First-principles data

| formula | case | functional | remark | bonded W–H distance [Å] | minimum W–W bond length [Å] | maximum W–W bond length [Å] | surface–adsorbate W–Ta bond length [Å] |
|---|---|---|---|---|---|---|---|
| bare W(110) | surface W atom (bonded to H and 10 W, and to Ta of the adsorbate; 0.1 Å above the adsorbate-free surface's top heavy atom) beside intact adsorbed Ta(NMe2)5, coverage 0.88 per nm² | r2SCAN+rVV10 | partly dissociated, with a bond stretched by over 18%; at best metastable, as a reacted form is lower | 2.07 | 2.70 | 3.19 | 3.51 |